RbTlNbBr6 in C2/c; r²SCAN+rVV10; net magnetic moment μ: 0.11 Bohr magnetons per atom